We ran PBE on the (110) surface of Sn2GeSi (space group C2/m) (6.1 Å film, hydrogen-capped) and found that its slab thickness between the outermost non-H nuclei is 4.650 angstrom and its closest contact distance among atoms other than hydrogen is 2.364 angstrom. When the (110) surface of VPdNi (space group Imm2) (6.5 Å film) is calculated with PBEsol (remark: doubtful: it includes the strain energy of another functional's geometry), the surface energy σ is 2.44 J/m^2.